1. WBa3O5Br2 (Cmcm): r²SCAN electron mass (along a) 1.8 m_e, electron mass (along c) 2.3 m_e
2. Rb2SOF4 (Cmcm): r²SCAN electron mass (along a) 1.3 m_e, electron mass (along c) 5.9 m_e, electron mass (along b) 12 m_e
3. C13H11BrO2S (P-1): r²SCAN+rVV10 electron mass (at 4° from b) 1.8 m_e, electron mass (at 7° from [10−1]) 12 m_e
4. BiEu2BaNa3Sb2 (Amm2): r²SCAN+rVV10 electron mass (along a) 0.12 m_e, electron mass (along c) 0.86 m_e, electron mass (along b) 1.4 m_e
5. SnB2S4 (Cccm): r²SCAN electron mass (along c) 0.62 m_e, electron mass (along a) 0.90 m_e, electron mass (along b) 1.4 m_e
6. UGdBa2O6 (C2/m): r²SCAN+U electron mass (along b) 1.8 m_e, electron mass (at 16° from a) 2.0 m_e, electron mass (at 16° from the normal to the ab plane) 2.3 m_e
7. AlGaSrSe4 (P4/nbm): r²SCAN+rVV10 electron mass (in the ab plane) 0.47 m_e, electron mass (along c) 0.21 m_e
8. Mo5Li4O17 (P-1): r²SCAN electron mass (at 23° from the normal to the ac plane) 35 m_e, electron mass (at 9° from c) 48 m_e